{"formula": "WRe2Fe2CoP3(021)", "sg": "Pnma", "xc": "r2SCAN", "surface energy [J/m2]": 2.27}
{"formula": "magnetoplumbite-type strontium hexagallate(10-13)", "xc": "r2SCAN", "remark": "may be polar", "surface energy [J/m2]": 1.80}
{"formula": "Ga17As15", "sg": "I-43m", "case": "(321) surface", "xc": "r²SCAN+rVV10", "surface energy [J/m2]": 1.02}
{"formula": "Cs3Sc7Zr3S15(152)", "sg": "Cm", "xc": "r2SCAN", "remark": "may be polar", "surface energy [J/m2]": 0.50}
{"formula": "La4Sc4PS10Cl", "sg": "P1", "case": "(01-1) surface", "xc": "r2SCAN", "surface energy [J/m2]": 0.67}
{"formula": "Ir4Cu2Ga9", "sg": "P-4c2", "case": "(102) surface", "xc": "r2SCAN", "surface energy [J/m2]": 1.28}
{"formula": "Cs2TiTeS2(112)", "sg": "Cmcm", "xc": "r2SCAN", "surface energy [J/m2]": 0.21}
{"formula": "Mn3Co4Al(213)", "sg": "I4/mmm", "xc": "r2SCAN", "surface energy [J/m2]": 2.49}
{"formula": "KBa3SbTe2", "sg": "Cc", "case": "(021) surface", "xc": "r²SCAN+rVV10", "surface energy [J/m2]": 0.53}
{"formula": "alpha-Cs2MoO4", "sg": "Pnma", "case": "(001) surface", "xc": "r2SCAN", "surface energy [J/m2]": 0.20}
{"formula": "cadmium diarsenide(110)", "sg": "I4_122", "xc": "r2SCAN", "surface energy [J/m2]": 0.60}
{"formula": "Ni2GeAs(20-21)", "sg": "P-6m2", "case": "spin polarisation off", "xc": "LDA", "surface energy [J/m2]": 1.44}